DFT results

compound, space group, system, functional, remark, result, lab value
rhombohedral GeSb2Se2Te2, "R3m, No. 160", -, DFT (LDA), -, computed gap between filled and empty levels 0.133 eV, -
rhombohedral sodium bismuth sulfide, "R-3m, No. 166", "(11-20) facet, 8.0-Å-thick slab", hybrid DFT (HSE06), -, electron affinity 2.7 eV, -
Cu2Sb-type manganese aluminum germanide, -, "(100) facet, 7.8-Å-thick slab", vdW-DF2, doubtful: it includes the strain energy of another functional's geometry, surface energy 0.9 J/m², -
HfSnO4, Cmmm, "(010) surface, 6.8 Å film", DFT-PBEsol, -, surface energy 1.1 J/m², -
monoclinic hafnium tungsten oxide (HfWO4), "Pc, No. 7", "substitutional F impurity at the O site (site 4 of 4), 1 of 16 replaced", DFT-PBEsol, -, density of states within about 0.4 eV of the Fermi level 0.349 states/eV per atom, -
hexagonal NaHg2 intermetallic, "P6/mmm, No. 191", "(10-10) facet, 9.0-Å-thick slab", DFT (LDA), -, computed band gap 0.0 eV, "bulk NaHg2 (hexagonal, P6/mmm): band gap = 0 eV (a metal, no gap)"
cubic lithium zinc nitride, "F-43m, No. 216", "(110) facet, 8.7-Å-thick slab", RPBE+D3, doubtful: it includes the strain energy of another functional's geometry, surface energy 1.5 J/m², -
PtGa, -, "(110) film, about 10 Å thick", DFT-PBEsol, -, density of states within about 0.2 eV of the Fermi level 0.369 states/eV per atom, -
hexagonal HfZrNi2Al2 intermetallic, "P-62m, No. 189", "neutral Zr-site vacancy, supercell of 36 atoms", DFT-PBE, -, density of states within about 0.4 eV of the Fermi level 0.576 states/eV per atom, -
normal spinel Zn2SnO4, Fd-3m, "neutral Sn vacancy, 28-atom cell, from the pure elements", MACE-MPA-0+D3(BJ) (machine-learned potential), -, formation energy 8.9 eV, -
L12 FePd3, "Pm-3m, No. 221", "neutral Fe antisite on the Pd site, in the palladium-rich limit, using a cell of 32 atoms", DFT (r2SCAN), doubtful: it includes the strain energy of another functional's geometry, formation energy 0.6 eV, -
trigonal cadmium nickel sulfide (CdNiS2), "P3m1, No. 156", -, DFT-PBE, -, elastic constant C44 10.72 GPa; largest spin moment on one atom 0.886 μB; Poisson's ratio (Hill average) 0.377, -